Simulation summary

## interstitial oxygen in amorphous gallium zinc oxide (Ga:Zn = 1:5), at the position where it settles into a peroxide moiety at charge 0, one O bridging Zn atoms at 1.94 and 2.00 Å, the other bridging Zn atoms at 1.96 and 1.97 Å
hybrid DFT (HSE06) results
remark: a learned potential made the glass; not checked against measurements, and a related check on crystals missed; a single hole may be bound too weakly; one site in one model
transition level below conduction band (0/-1): 0.85 eV
transition level below conduction band (-1/-2): 1.42 eV
transition level above valence band (0/-1): 1.73 eV
transition level above valence band (-1/-2): 1.16 eV

## bare amorphous InGaZnO4, surface O atom (bonded to Ga, Zn and In, and to Si of the adsorbate; 1.8 Å below the adsorbate-free surface's top heavy atom) beside intact adsorbed SiF4, coverage 0.86 per nm²
r2SCAN on r2SCAN+rVV10 geometries results
remark: one small patch, and a learned potential made the glass
Bader charge of O (ground state): -1.39 e
Bader charge of O (with the core hole, counting its charge): -0.86 e

## reaction Al(acac)(CH3)2* → Al(CH3)2* + acac* on Rh(211), acac: acetylacetonate
RPBE//rev-vdW-DF2 results
remark: this method puts whole depositions too far uphill
reaction energy (each species adsorbed separately): -0.33 eV

## amorphous Al2O3 with 7.2 F per nm², F atom (in a molecule with no bond to the surface; bonded to Cl; one of 2 alike) of intact adsorbed ClF3, coverage 0.90 per nm²
r2SCAN on r2SCAN+rVV10 geometries results
remark: one small patch, and a learned potential made the glass; the surface is metastable, as it has a lower form; partly dissociated, with a bond stretched by over 18%; a bond of the surface opens
Bader charge of F (ground state): -0.38 e
range of the initial-state F 1s shifts over the like atoms (highest less lowest): 0.29 eV